Calculated properties

Within HSE, BaCeAuSe3 [Cmcm] is found to have a calculated least direct gap of 2.30 eV.
orthorhombic Ba₄HgI₅ (barium mercury iodide) [Immm, #71] was studied in HSE, where its calculated least direct gap equals 0.54 eV and its calculated band gap with spin-orbit coupling equals 0.53 eV.
triclinic K₆Be₈O₁₁ (potassium beryllium oxide) [P1̄, #2] was studied in HSE, where its calculated least direct gap equals 5.24 eV and its calculated band gap with spin-orbit coupling equals 5.21 eV.
Within HSE, KFe(SO4)2 [C2/m] is found to have a calculated least direct gap of 3.67 eV.
Within HSE, orthorhombic Bi₂TiO₅ (bismuth titanium oxide) [Pnma, #62] is found to have a calculated least direct gap of 4.00 eV, a calculated band gap with spin-orbit coupling of 3.39 eV and a calculated least direct gap with spin-orbit coupling of 3.67 eV.
Within HSE, monoclinic Fe₂(C₂O₄)(HPO₄)₂·4H₂O [P2₁/c, #14] is found to have a calculated least direct gap of 4.04 eV.
triclinic CdCON₂H₄Cl₂ [P1̄, #2] was studied in HSE, where its calculated least direct gap equals 5.37 eV and its calculated band gap with spin-orbit coupling equals 5.26 eV.
Within HSE, monoclinic S₄SbU [C2/m, #12] is found to have a calculated least direct gap of 1.62 eV.
clinopyroxene Ge₂MnO₆Sr was studied in HSE, where its calculated least direct gap equals 2.96 eV.
Within HSE, monoclinic Na₃Nd₂TbSe₆ (sodium neodymium terbium selenide) [C2/m, #12] (remark: 4f levels left out) is found to have a calculated least direct gap of 2.95 eV.
Within HSE, Cs5AsS4Cl2 [Amm2] is found to have a calculated least direct gap of 3.41 eV and a calculated band gap with spin-orbit coupling of 3.41 eV.
monoclinic RbLiSnAs₂ (rubidium lithium tin arsenide) [C2/m, #12] was studied in r2SCAN+rVV10, where its calculated least direct gap equals 0.32 eV and its calculated band gap with spin-orbit coupling equals 0.21 eV.